Computed values

crystal & space group & method & result \\
\hline
TaV$_{2}$O$_{6}$ & P1 & r²SCAN+U & antiferromagnetic ordering temperature 41 K; mean-field estimate of the ordering temperature 97 K; paramagnetic Curie temperature θ$_{p}$ 23 K; spin wave (SW) bandwidth W$_{SW}$ 55 meV; maximum magnon velocity 2.6 km/s; slowest spin-wave velocity v$_{sw}$ 0.72 km/s \\
Nb$_{3}$Ni$_{2}$Pt$_{3}$ & Immm & r²SCAN & ε′(633 nm) -2.4; Im(ε) at 633 nm 34 \\
KGdZnS$_{3}$ & Cmcm & r²SCAN+rVV10 & calculated smallest direct gap 3.10 eV \\
Ti$_{2}$Co$_{2}$CuAl$_{5}$ & P4/mbm & r²SCAN & ρλ along the worst axis 31.2 ×10⁻¹⁶ Ω m² \\